Calculated properties

We ran r²SCAN on NiRhIrPd (P4mm) and found that its V/N is 13 A^3/atom.
When Hf2 In1 Ti1 (I4/mmm, tetragonal) is calculated with r²SCAN, the V/N is 21 A^3/atom.
We ran r²SCAN on Er1 O10 Pa4 (I4/m, tetragonal) and found that its V/N is 13 A^3/atom.
When As1 S3 Si2 Y6 (C2/m, monoclinic) is calculated with r²SCAN, the V/N is 23 A^3/atom.
When Mn2 Pd5 Sn1 (Pbam, orthorhombic) is calculated with r²SCAN, the V/N is 16 A^3/atom.
When Sb3 Sc10 Te3 (P-62m, hexagonal) is calculated with r²SCAN, the V/N is 23 A^3/atom.
When La5 Se8 Y3 (R-3m, rhombohedral) is calculated with r2SCAN+rVV10, the V/N is 26 A^3/atom.
When Cd3 Np1 O6 (R-3, rhombohedral) is calculated with r²SCAN, the V/N is 14 A^3/atom.
We ran r2SCAN+rVV10 on ZnSb2H4F16 (P-1) and found that its V/N is 11 A^3/atom.
We ran r2SCAN+rVV10 on Au1 Si1 Te1 (Pnma, orthorhombic) and found that its V/N is 26 A^3/atom.
We ran r²SCAN on Ag8 Ga3 (C2/m, monoclinic) and found that its V/N is 17 A^3/atom.
When Ir1 K1 O6 Te1 (Imma, orthorhombic) is calculated with r²SCAN, the V/N is 14 A^3/atom.